Simulation summary

Task: estimate the PBE result for Li2GaAlO4 (space group Pc) (remark: doubtful: it includes the strain energy of another functional's geometry).
Answer: E_form -2.36 eV/atom

Q: What does PET-OMAD-S (machine-learned potential) give for HfTiTa2Si8 (space group Pm)?
A: The mean atomic volume is 14.7 Å3/atom.

Task: estimate the PET-MAD-S 1.6 (machine-learned potential) result for LaTeF (space group P4/nmm).
Answer: G_VRH 29.63 GPa, Young's modulus (Voigt–Reuss–Hill average) 77.98 GPa, second-order elastic constant C11 110.0 GPa, second-order elastic constant C12 57.61 GPa, second-order elastic constant C13 54.76 GPa and second-order elastic constant C33 86.73 GPa

Q: What does PBEsol give for HfZr2TiO8 (space group Pm) ((100)-plane biaxial strain: -1.5%)?
A: The cell length a is 5.360 Å, the cell length b is 3.357 Å, the c is 7.465 Å, the theoretical density is 6.824 g cm⁻³, the avg. NN distance rNN is 2.010 Å and the shortest bond length from Ti to its first coordination sphere is 1.925 Å.

Task: estimate the PBEsol result for Ti2MoCo (space group P2/m).
Answer: E_form -0.11 eV/atom

Q: What does PET-OMat-S (machine-learned potential) give for HfZrMo2N4 (space group P-6m2) (+2% biaxial strain in the (0001) plane, other dimensions held)?
A: The strain energy Es is 17.56 meV atom⁻¹ and the direction-averaged in-plane stress σip (positive for tension) is 12.21 GPa.

Task: estimate the PBEsol result for Hg2SSe (space group R3m).
Answer: computed band gap 0.00 eV

In experiments on unstrained ZnS (sphalerite, F-43m), the static permittivity is 8.3 (at 10^12 Hz).
Q: What does PBE give for zinc-blende ZnS (space group F-43m) (sheared by +3.6% between the [001] and [110] axes)?
A: The static εr is 9.4.

Q: What does PET-OMAD-S (machine-learned potential) give for Ga3AlN4 (space group P-4m2)?
A: The lowest zone-centre optic mode frequency (negative when imaginary) is 144.2 1/cm.

Q: What does PET-OMat-S (machine-learned potential) give for CuAuSn8 (space group C222)?
A: The compression modulus is 47 GPa.

Q: What does PBEsol give for GeSn2N4 (space group P21/m) (sheared by +3.6% between the [100] and [010] axes)?
A: The strain energy Es is 1.960 meV atom⁻¹ and the shear stress is 1.151 GPa.

Task: estimate the PBEsol result for VTi3Si3Ge (space group Pm).
Answer: average DOS within approximately ±0.2 eV of the Fermi level 0.627 states/eV per atom

Q: What does r2SCAN give for wurtzite SiGe (space group P63mc) (+2.4% uniaxial strain along [11-20], other dimensions held)?
A: The strain energy Es is 6.476 meV atom⁻¹ and the uniaxial stress σ (positive in tension) is 4.016 GPa.

Task: estimate the MACE-MPA-0 (machine-learned potential) result for MoP (space group P-6m2).
Answer: lowest zone-centre optic mode frequency (negative when imaginary) 197.7 1/cm

Task: estimate the PET-OMAD-S (machine-learned potential) result for AgInSeTe (space group I212121) (-2.4% biaxial strain in the (001) plane, other dimensions held).
Answer: strain energy Es 11.22 meV atom⁻¹ and direction-averaged in-plane stress σip (positive for tension) -2.634 GPa

Q: What does PBE give for GaBBi2 (space group P3m1) (+1.6% biaxial strain in the (0001) plane) (remark: doubtful)?
A: The strain energy Es is 3.852 meV atom⁻¹.